MgHf6Zr in Amm2 was studied in r2SCAN meta-GGA, where its principal EFG component Vzz at the Mg site equals 0.61 ×10²¹ V/m², its asymmetry parameter of the electric field gradient at Mg equals 0.03, its magnitude of the Mg quadrupole coupling constant equals 2.91 MHz, its max. NQR freq. (Mg) equals 0.874 MHz, its principal EFG component Vzz at the Zr site equals 5.47 ×10²¹ V/m² and its asymmetry parameter of the electric field gradient at Zr equals 0.32.

Within r2SCAN meta-GGA, Sr2Au3 in R-3m is found to have a principal EFG component Vzz at the Sr site of 0.38 ×10²¹ V/m², an asymmetry parameter of the electric field gradient at Sr of 0.00, a magnitude of the Sr quadrupole coupling constant of 2.78 MHz and a max. NQR freq. (Sr) of 0.464 MHz.

Within r2SCAN meta-GGA, CsNa(NO3)2 in C2/c is found to have a principal EFG component Vzz at the Cs site of -2.93 ×10²¹ V/m², an asymmetry parameter of the electric field gradient at Cs of 0.77, a magnitude of the Cs quadrupole coupling constant of 0.243 MHz, a max. NQR freq. (Cs) of 0.049 MHz, a principal EFG component Vzz at the Na site of -0.21 ×10²¹ V/m² and an asymmetry parameter of the electric field gradient at Na of 0.25.

InTiIrO6 in P42nm was studied in r2SCAN meta-GGA, where its principal EFG component Vzz at the In site equals 7.61 ×10²¹ V/m², its asymmetry parameter of the electric field gradient at In equals 0.64, its magnitude of the In quadrupole coupling constant equals 142 MHz, its max. NQR freq. (In) equals 22.9 MHz, its principal EFG component Vzz at the Ti site equals 3.32 ×10²¹ V/m² and its asymmetry parameter of the electric field gradient at Ti equals 0.51.

LaNiSi2 in Cmcm was studied in r2SCAN meta-GGA, where its principal EFG component Vzz at the La site equals 4.30 ×10²¹ V/m², its asymmetry parameter of the electric field gradient at La equals 0.92, its magnitude of the La quadrupole coupling constant equals 21.4 MHz, its max. NQR freq. (La) equals 4.17 MHz, its principal EFG component Vzz at the Ni site equals 1.60 ×10²¹ V/m² and its asymmetry parameter of the electric field gradient at Ni equals 0.33.

Y2MgPt4Ge3 in P-4m2 was studied in r2SCAN meta-GGA, where its principal EFG component Vzz at the Y site equals 4.37 ×10²¹ V/m², its asymmetry parameter of the electric field gradient at Y equals 0.55, its principal EFG component Vzz at the Mg site equals -0.86 ×10²¹ V/m², its asymmetry parameter of the electric field gradient at Mg equals 0.00, its magnitude of the Mg quadrupole coupling constant equals 4.12 MHz and its max. NQR freq. (Mg) equals 1.24 MHz.

Within r2SCAN meta-GGA, Ru2MoSi in P4/mmm is found to have a principal EFG component Vzz at the Ru site of 1.44 ×10²¹ V/m², an asymmetry parameter of the electric field gradient at Ru of 0.00, a magnitude of the Ru quadrupole coupling constant of 16.0 MHz, a max. NQR freq. (Ru) of 4.79 MHz, a principal EFG component Vzz at the Mo site of 5.25 ×10²¹ V/m² and an asymmetry parameter of the electric field gradient at Mo of 0.00.

Within r2SCAN meta-GGA, Gd2Hf2O7 in Fd-3m is found to have a principal EFG component Vzz at the Gd site of -20.1 ×10²¹ V/m², an asymmetry parameter of the electric field gradient at Gd of 0.00, a magnitude of the Gd quadrupole coupling constant of 616 MHz, a max. NQR freq. (Gd) of 308 MHz, a principal EFG component Vzz at the Hf site of 35.2 ×10²¹ V/m² and an asymmetry parameter of the electric field gradient at Hf of 0.00.

Sc3PdGa5 in P-62m was studied in r2SCAN meta-GGA, where its principal EFG component Vzz at the Sc site equals -2.01 ×10²¹ V/m², its asymmetry parameter of the electric field gradient at Sc equals 0.34, its magnitude of the Sc quadrupole coupling constant equals 10.7 MHz, its max. NQR freq. (Sc) equals 2.27 MHz, its principal EFG component Vzz at the Pd site equals -0.12 ×10²¹ V/m² and its asymmetry parameter of the electric field gradient at Pd equals 0.00.

Ba2Cu(BO3)2 in C2/m was studied in r2SCAN+U, where its principal EFG component Vzz at the Ba site equals 11.1 ×10²¹ V/m², its asymmetry parameter of the electric field gradient at Ba equals 0.12, its magnitude of the Ba quadrupole coupling constant equals 63.3 MHz, its max. NQR freq. (Ba) equals 31.7 MHz, its principal EFG component Vzz at the Cu site equals -6.06 ×10²¹ V/m² and its asymmetry parameter of the electric field gradient at Cu equals 0.16.

BaLaZn2Ge2 in P-3m1 was studied in r2SCAN meta-GGA, where its principal EFG component Vzz at the Ba site equals -6.36 ×10²¹ V/m², its asymmetry parameter of the electric field gradient at Ba equals 0.00, its magnitude of the Ba quadrupole coupling constant equals 36.3 MHz, its max. NQR freq. (Ba) equals 18.2 MHz, its principal EFG component Vzz at the La site equals 2.59 ×10²¹ V/m² and its asymmetry parameter of the electric field gradient at La equals 0.00.

Within r2SCAN meta-GGA, BaPaPN4 in P21/m is found to have a principal EFG component Vzz at the Ba site of 10.5 ×10²¹ V/m², an asymmetry parameter of the electric field gradient at Ba of 0.92, a magnitude of the Ba quadrupole coupling constant of 60.2 MHz, a max. NQR freq. (Ba) of 34.0 MHz, a principal EFG component Vzz at the Pa site of 39.3 ×10²¹ V/m² and an asymmetry parameter of the electric field gradient at Pa of 0.24.